r²SCAN gives the vacancy-S pair (v_{Si}–S_{C}) in 4H-silicon carbide (P63mc, no. 186) (4H, q = -2, Si site (4 × C at 1.88–1.89 Å) + C site (4 × Si at 1.88–1.90 Å)) an average net Bader charge of 3 carbon atoms at a distance of 2.4 Å from the defect centre of -2.62 e, an average net Bader charge of 3 silicon atoms at a distance of 2.6 Å from the defect centre of 2.68 e, a QTAIM charge of a single Si atom 3.1 Å away from the defect centre of 2.75 e, an average net Bader charge of 5 silicon atoms at a distance of 3.2 Å from the defect centre of 2.74 e and an average net Bader charge of 3 silicon atoms at a distance of 3.7 Å from the defect centre of 2.75 e.